Computed values

a-GaZnO (Ga:Zn = 1:1), Zn atom (neighbours O at 1.93, 1.97, 1.97 and 2.18 Å; nearest metal Ga at 2.92 Å; 3.25 Å from the defect) at an O vacancy (charge +1; the missing O was bonded to 2 Ga and 1 Zn; nearest metals Zn at 1.9 Å, Ga at 2.1 Å, Ga at 2.3 Å, Ga at 3.2 Å and Zn at 3.2 Å) by r2SCAN (remark: not checked against measurements; a learned potential made the glass; it may ionize in a larger cell; the isotropic part lacks core polarization; this form is never the stable one in HSE06) → A_iso(⁶⁷Zn) 31.0 MHz, ⁶⁷Zn hyperfine principal value (smallest in magnitude) 29.3 MHz, ⁶⁷Zn hyperfine coupling Ayy (intermediate-magnitude principal value) 30.5 MHz, ⁶⁷Zn HFC tensor principal value of greatest magnitude 33.1 MHz
a-InGaZnO₄ (cooling rate 3 K/ps), Zn atom (neighbours O at 1.97, 2.02, 2.04 and 2.06 Å; nearest metal Zn at 2.80 Å; 4.6 Å from the defect) at an O vacancy (charge +1; the missing O was bonded to 1 Ga and 3 Zn; nearest metals Ga at 1.8 Å, Zn at 2.1 Å, Zn at 2.9 Å, Zn at 3.1 Å and Ga at 3.3 Å) by HSE06 on r2SCAN geometries (remark: not checked against measurements; a learned potential made the glass; it may ionize in a larger cell; the isotropic part lacks core polarization; this form is never the stable one in HSE06) → A_iso(⁶⁷Zn) 14.0 MHz, ⁶⁷Zn hyperfine principal value (smallest in magnitude) 13.3 MHz, ⁶⁷Zn hyperfine coupling Ayy (intermediate-magnitude principal value) 13.6 MHz, ⁶⁷Zn HFC tensor principal value of greatest magnitude 15.0 MHz
a-GaZnO (Ga:Zn = 1:2), Zn atom (neighbours O at 1.90, 1.97, 2.01 and 2.07 Å; nearest metal Ga at 2.74 Å; 2.32 Å from the defect) at interstitial H (charge 0; as H on metal; nearest metals Zn at 1.8 Å, Zn at 2.3 Å, Zn at 2.4 Å, Ga at 2.7 Å and Ga at 2.8 Å) by HSE06 on r2SCAN geometries (remark: a learned potential made the glass; the structure isn't a minimum in HSE06; the isotropic part lacks core polarization; this form is never the stable one in HSE06) → A_iso(⁶⁷Zn) -12.3 MHz, ⁶⁷Zn hyperfine principal value (smallest in magnitude) -10.5 MHz, ⁶⁷Zn hyperfine coupling Ayy (intermediate-magnitude principal value) -12.7 MHz, ⁶⁷Zn HFC tensor principal value of greatest magnitude -13.8 MHz
amorphous In-Ga-Zn-O (In:Ga:Zn = 1:3:2), Zn atom (neighbours O at 1.93, 1.99, 1.99, 2.12 and 2.45 Å; nearest metal Zn at 2.86 Å; 5.49 Å from the defect) at an O vacancy holding one H (charge 0; as H on metal; the missing O was bonded to 1 In and 3 Ga; nearest metals Ga at 1.7 Å, In at 2.2 Å, Ga at 2.3 Å, Ga at 2.4 Å and Ga at 3.0 Å) by HSE06 on r2SCAN geometries (remark: not checked against measurements; a learned potential made the glass; the isotropic part lacks core polarization; this form is never the stable one in HSE06) → A_iso(⁶⁷Zn) 6.3 MHz, ⁶⁷Zn hyperfine principal value (smallest in magnitude) 5.9 MHz, ⁶⁷Zn hyperfine coupling Ayy (intermediate-magnitude principal value) 6.0 MHz, ⁶⁷Zn HFC tensor principal value of greatest magnitude 7.2 MHz
amorphous In-Zn oxide (In:Zn = 1:3), Zn atom (neighbours O at 1.91, 1.94 and 1.96 Å; nearest metal Zn at 2.97 Å; 2.37 Å from the defect) at an O vacancy (charge +1; the missing O was bonded to 4 Zn; nearest metals Zn at 1.9 Å, Zn at 2.1 Å, Zn at 2.3 Å, Zn at 2.4 Å and Zn at 3.4 Å) by HSE06 on r2SCAN geometries (remark: not checked against measurements; a learned potential made the glass; the structure isn't a minimum in HSE06; it may ionize in a larger cell; the isotropic part lacks core polarization; this form is never the stable one in HSE06) → A_iso(⁶⁷Zn) 23.7 MHz, ⁶⁷Zn hyperfine principal value (smallest in magnitude) 21.0 MHz, ⁶⁷Zn hyperfine coupling Ayy (intermediate-magnitude principal value) 21.9 MHz, ⁶⁷Zn HFC tensor principal value of greatest magnitude 28.3 MHz
amorphous In-Ga-Zn-O (In:Ga:Zn = 1:3:6), Zn atom (neighbours O at 1.93, 1.98 and 2.03 Å; H at 1.73 Å; nearest metal Zn at 3.04 Å; 1.73 Å from the defect) at an O vacancy holding one H (charge 0; as H on metal; the missing O was bonded to 1 Ga and 3 Zn; nearest metals Ga at 1.8 Å, Zn at 1.9 Å, Zn at 2.4 Å, Zn at 2.7 Å and Ga at 2.9 Å) by HSE06 on r2SCAN geometries (remark: not checked against measurements; a learned potential made the glass; it may ionize in a larger cell; the isotropic part lacks core polarization; this form is never the stable one in HSE06) → A_iso(⁶⁷Zn) 87.6 MHz, ⁶⁷Zn hyperfine principal value (smallest in magnitude) 83.4 MHz, ⁶⁷Zn hyperfine coupling Ayy (intermediate-magnitude principal value) 84.5 MHz, ⁶⁷Zn HFC tensor principal value of greatest magnitude 94.8 MHz
amorphous In-Ga-Zn oxide (In:Ga:Zn = 1:2:1), metal with the most spin at interstitial H (charge 0; with a neutral H atom or a hole on O) by LAK on r2SCAN geometries (remark: a learned potential made the glass; the isotropic part lacks core polarization; such forms are almost never the stable ones; some sites aren't minima in HSE06; some sites ionize in HSE06) → isotropic ⁶⁷Zn hyperfine coupling (mean over 7 sites where that is Zn) -30.0 MHz, isotropic ⁶⁷Zn hyperfine coupling (lowest of 7 sites where that is Zn) -53.0 MHz, isotropic ⁶⁷Zn hyperfine coupling (highest of 7 sites where that is Zn) 18.0 MHz, scatter (1σ) of the isotropic ⁶⁷Zn hyperfine coupling (over 7 sites where that is Zn) 25 MHz
amorphous In-Ga-Zn-O (In:Ga:Zn = 1:1:4), Zn atom (neighbours O at 1.94, 1.96, 1.96 and 2.03 Å; nearest metal Zn at 2.64 Å; 3.41 Å from the defect) at an O vacancy (charge +1; the missing O was bonded to 1 Ga and 2 Zn; nearest metals Ga at 1.7 Å, Zn at 1.9 Å, Zn at 2.8 Å, Ga at 3.3 Å and Zn at 3.4 Å) by r2SCAN (remark: not checked against measurements; a learned potential made the glass; the isotropic part lacks core polarization; this form is never the stable one in HSE06) → A_iso(⁶⁷Zn) -9.3 MHz, ⁶⁷Zn hyperfine principal value (smallest in magnitude) -9.2 MHz, ⁶⁷Zn hyperfine coupling Ayy (intermediate-magnitude principal value) -9.3 MHz, ⁶⁷Zn HFC tensor principal value of greatest magnitude -9.5 MHz
a-GaZnO (Ga:Zn = 1:5), Zn atom (neighbours O at 1.96, 1.99, 2.13 and 2.22 Å; H at 1.86 Å; nearest metal Zn at 2.77 Å; 1.86 Å from the defect) at an O vacancy holding one H (charge 0; as H on metal; the missing O was bonded to 4 Zn; nearest metals Zn at 1.9 Å, Zn at 1.9 Å, Zn at 1.9 Å, Zn at 2.7 Å and Zn at 2.9 Å) by r2SCAN (remark: not checked against measurements; a learned potential made the glass; it may ionize in a larger cell; the isotropic part lacks core polarization; this form is never the stable one in HSE06) → A_iso(⁶⁷Zn) 32.7 MHz, ⁶⁷Zn hyperfine principal value (smallest in magnitude) 30.5 MHz, ⁶⁷Zn hyperfine coupling Ayy (intermediate-magnitude principal value) 31.4 MHz, ⁶⁷Zn HFC tensor principal value of greatest magnitude 36.2 MHz
amorphous In-Ga-Zn-O (In:Ga:Zn = 1:1:2), Zn atom (neighbours O at 1.87, 1.91 and 1.97 Å; nearest metal Ga at 3.05 Å; 2.57 Å from the defect) at an O vacancy (charge +1; the missing O was bonded to 2 Ga and 1 Zn; nearest metals Ga at 1.9 Å, Zn at 2.6 Å, Ga at 2.9 Å, Zn at 3.1 Å and Zn at 3.2 Å) by r2SCAN (remark: not checked against measurements; a learned potential made the glass; the isotropic part lacks core polarization; this form is never the stable one in HSE06) → A_iso(⁶⁷Zn) 16.7 MHz, ⁶⁷Zn hyperfine principal value (smallest in magnitude) 13.7 MHz, ⁶⁷Zn hyperfine coupling Ayy (intermediate-magnitude principal value) 15.3 MHz, ⁶⁷Zn HFC tensor principal value of greatest magnitude 21.1 MHz
amorphous In-Ga-Zn-O (In:Ga:Zn = 2:1:2), Zn atom (neighbours O at 1.93, 1.98 and 1.98 Å; nearest metal Ga at 2.85 Å; 1.85 Å from the defect) with the most spin in its sphere at an O vacancy (charge +1; the missing O was bonded to 1 In, 1 Ga and 1 Zn; nearest metals Zn at 1.8 Å, In at 1.9 Å, Ga at 2.4 Å, Zn at 3.0 Å and In at 3.3 Å) by LAK on r2SCAN geometries (remark: not checked against measurements; a learned potential made the glass; the isotropic part lacks core polarization; this form is never the stable one in HSE06) → A_iso(⁶⁷Zn) 284 MHz, ⁶⁷Zn hyperfine principal value (smallest in magnitude) 273 MHz, ⁶⁷Zn hyperfine coupling Ayy (intermediate-magnitude principal value) 275 MHz, ⁶⁷Zn HFC tensor principal value of greatest magnitude 304 MHz
amorphous In-Zn oxide (In:Zn = 1:5), Zn atom (neighbours O at 1.94, 1.96, 1.96 and 2.14 Å; nearest metal Zn at 2.82 Å; 1.97 Å from the defect) at an O vacancy (charge +1; the missing O was bonded to 2 In and 2 Zn; nearest metals Zn at 2.0 Å, In at 2.3 Å, Zn at 2.5 Å, In at 2.9 Å and Zn at 3.3 Å) by HSE06 on r2SCAN geometries (remark: not checked against measurements; a learned potential made the glass; it may ionize in a larger cell; the isotropic part lacks core polarization; this form is never the stable one in HSE06) → A_iso(⁶⁷Zn) 59.9 MHz, ⁶⁷Zn hyperfine principal value (smallest in magnitude) 56.0 MHz, ⁶⁷Zn hyperfine coupling Ayy (intermediate-magnitude principal value) 58.2 MHz, ⁶⁷Zn HFC tensor principal value of greatest magnitude 65.6 MHz